{"formula": "tetragonal LaAgCd10 intermetallic", "sg": "I4_1/amd, no. 141", "xc": "r²SCAN", "shear modulus [GPa]": 29, "Young's modulus [GPa]": 76}
{"formula": "cubic Tl5V3O12 (thallium vanadium oxide)", "sg": "Ia-3d, no. 230", "xc": "Boltzmann equation in r2SCAN+U", "share of the lattice thermal conductivity that is tunnelling between modes at 300 K by the Boltzmann equation in r2SCAN+U [%]": 42.95, "ratio of the best direction's lattice thermal conductivity to the worst's at 300 K by the Boltzmann equation in r2SCAN+U": 1.00, "lattice thermal conductivity in its worst direction at 300 K by the Boltzmann equation in r2SCAN+U [W/(m K)]": 1.12, "mean width of the phonons, as a share of their frequency, at 300 K by the Boltzmann equation in r2SCAN+U [%]": 3.63, "mean lattice thermal conductivity in r2SCAN+U at 300 K [W/(m K)]": 1.12}
{"formula": "Os4AlSi3", "sg": "R3", "case": "(2-1-13) surface", "xc": "r²SCAN", "surface energy [J/m²]": 2.69}
{"formula": "hexagonal Cs4Cu6O5 (cesium copper oxide)", "sg": "P-62c, no. 190", "xc": "r2SCAN+U", "shear modulus [GPa]": 9, "Young's modulus [GPa]": 24}
{"formula": "hexagonal As2S3", "sg": "P6_3cm, no. 185", "xc": "r2SCAN+rVV10", "bulk modulus [GPa]": 15, "experiment": "As2S3 (amorphous): bulk modulus 13 GPa"}
{"formula": "Pt2HfO6", "sg": "Cmmm", "xc": "r²SCAN", "density [g/cm³]": 10.68, "energy above competing phases [meV/atom]": 57, "cohesive energy [eV/atom]": 5.49}
{"formula": "Ta2VRe2", "sg": "P4/mmm", "xc": "the bands' velocities (r2SCAN, with PBEsol's spin-orbit correction)", "plasma energy in r2SCAN, with any correction for spin-orbit coupling [eV]": 4.43}
{"formula": "tetragonal CuCdBeGaTe4", "sg": "I-4, no. 82", "xc": "HSE06", "calculated least direct gap [eV]": 1.91}